DFT results

B20 RhSi was studied in DFT (r2SCAN), where its shear modulus equals 95.4 GPa and its modulus of elasticity in tension equals 253 GPa.